First-principles data

the reaction Ru(PF3)5(g) + 5 (CH3)2NNH2(g) → Ru(s) + 10 HCN(g) + 5 PH3(g) + 15 HF(g) by r2SCAN+rVV10//rev-vdW-DF2 (remark: this method missed its lab check, putting depositions too far uphill) -> E$_{elec}$(products) − E$_{elec}$(reactants) 27.60 eV, Gibbs reaction energy at 200 °C, all gases at 1 bar each 7.17 eV, Gibbs reaction energy at 300 °C, all gases at 1 bar each 3.52 eV, Gibbs reaction energy at 400 °C, all gases at 1 bar each -0.15 eV
reaction Rh(acac)3(g) + 69/2 H2O2(g) → Rh(s) + 15 CO2(g) + 45 H2O(g), acac: acetylacetonate by r2SCAN+rVV10//rev-vdW-DF2 (remark: this method missed its lab check, putting depositions too far uphill) -> E$_{elec}$(products) − E$_{elec}$(reactants) -109.02 eV, Gibbs reaction energy at 200 °C, all gases at 1 bar each -125.95 eV, Gibbs reaction energy at 300 °C, all gases at 1 bar each -129.27 eV, Gibbs reaction energy at 400 °C, all gases at 1 bar each -132.52 eV
reaction Mo((CH3)3CN)2Cl2(g) + 2 Zn(C2H5)2(g) → Mo(s) + 2 Zn(C2H5)Cl(g) + 2 CH3C(CH2)CH3(g) + 2 C2H4(g) + 2 H2(g) + N2(g) by optB88-vdW//rev-vdW-DF2 (remark: this method missed its lab check, putting depositions too far uphill) -> E$_{elec}$(products) − E$_{elec}$(reactants) 2.71 eV, Gibbs reaction energy at 200 °C, all gases at 1 bar each -2.11 eV, Gibbs reaction energy at 300 °C, all gases at 1 bar each -2.97 eV, Gibbs reaction energy at 400 °C, all gases at 1 bar each -3.83 eV
the reaction Ir(C2H4)2(acac)(g) + 1/2 chd(g) → Ir(s) + Hacac(g) + 1/2 C6H6(g) + 2 C2H4(g), Hacac: acetylacetone (enol), acac: acetylacetonate, chd: 1,3-cyclohexadiene by RPBE//rev-vdW-DF2 (remark: this method missed its lab check, putting depositions too far uphill) -> E$_{elec}$(products) − E$_{elec}$(reactants) -0.84 eV, Gibbs reaction energy at 200 °C, all gases at 1 bar each -2.51 eV, Gibbs reaction energy at 300 °C, all gases at 1 bar each -2.82 eV, Gibbs reaction energy at 400 °C, all gases at 1 bar each -3.13 eV